Simulation summary

r²SCAN run on Zr3AsTe3 (10-10) in P6_3/m, No. 176 finished: surface energy = 0.63 J/m²
r²SCAN run on HfZrN (012) in Pmn2_1, No. 31 finished: surface energy = 2.21 J/m²
r²SCAN run on Zr3SnO8 (110) in P-43m, No. 215 finished: surface energy = 1.94 J/m²
r²SCAN run on cubic Ba2CaWO6 (210) finished: surface energy = 1.18 J/m²
r2SCAN+rVV10 run on NaNdS2 (10-14) in R-3m, No. 166 finished: surface energy = 0.59 J/m²
r²SCAN run on Nb6Si5 (110) in Ibam, No. 72 finished: surface energy = 2.11 J/m²
r²SCAN run on Ca2Pt4Al3 in Cmce, (150) surface finished: surface energy = 1.28 J/m²
r²SCAN run on MgTa3Os4 (100) in I4/mmm, No. 139 finished: surface energy = 2.68 J/m²
r²SCAN run on Zr4Ti3 (10-10) in P6_3/m, No. 176 finished: surface energy = 1.78 J/m²
r²SCAN run on SrPdAl6 (211) in P4/mmm, No. 123 finished: surface energy = 1.18 J/m²
r²SCAN run on Ti2VO5 in Cmcm, (110) surface finished: surface energy = 0.90 J/m²
r²SCAN run on CdZn4Te4S in Imm2, (100) surface finished: surface energy = 0.33 J/m²
r²SCAN run on TaVNi (001) in Amm2, No. 38, non-spin-polarized finished: surface energy = 2.88 J/m²
r²SCAN run on V20PdSi4C7 in Cmm2, (201) surface finished: surface energy = 2.67 J/m²
r²SCAN run on Zr5Si4 (021) in Pnma, No. 62 finished: surface energy = 1.94 J/m²
r²SCAN run on Ta2Cr3Si (100) in Cmcm, No. 63, non-spin-polarized finished: surface energy = 3.14 J/m²
LDA run on CaB4 (110) in P4/mbm, No. 127 finished: surface energy = 2.44 J/m²
r2SCAN+rVV10 run on Mo3Ni3N in Fd-3m, (110) surface finished: surface energy = 3.07 J/m²
r²SCAN run on CuAl2-type Ta2Ni (112), non-spin-polarized finished: surface energy = 2.91 J/m²
r2SCAN+rVV10 run on antiperovskite Sr3GeO (010) in Pnma, No. 62 (remark: may be polar) finished: surface energy = 1.00 J/m²
r²SCAN run on Sr3CaTi4O12 (100) in P4/mmm, No. 123 finished: surface energy = 1.22 J/m²
r2SCAN+rVV10 run on TaNiSi (013) in Pnma, No. 62, non-spin-polarized finished: surface energy = 2.96 J/m²
r2SCAN+rVV10 run on K3InSb2 (110) in Ibam, No. 72 finished: surface energy = 0.34 J/m²
r2SCAN+rVV10 run on La3AgSnSe7 (10-10) in P6_3, No. 173 finished: surface energy = 0.68 J/m²
r²SCAN run on Y2Si3O3N4 in P-421m, (001) surface finished: surface energy = 1.88 J/m²
r²SCAN run on MgIn2GeN4 (001) in I-42m, No. 121 (remark: may be polar) finished: surface energy = 2.35 J/m²
r²SCAN run on KNaMg3O4 (10-1) in P-1, No. 2 (remark: may be polar) finished: surface energy = 1.15 J/m²
r2SCAN+rVV10 run on LaCdAsO (102) in P4/nmm, No. 129 finished: surface energy = 0.81 J/m²
r²SCAN run on LiBiGe3Te5 (0001) in R3m, No. 160 (remark: may be polar) finished: surface energy = 0.39 J/m²
r2SCAN+rVV10 run on Pb18MnTiO22 (001) in I4, No. 79 finished: surface energy = 0.23 J/m²
GGA-PBEsol run on Cu2ZrTe3 (10-1) in C2/m, No. 12 finished: surface energy = 0.32 J/m²
r²SCAN run on Ca7TiIr16O48 (101) in C2/m, No. 12 (remark: may be polar) finished: surface energy = 1.02 J/m²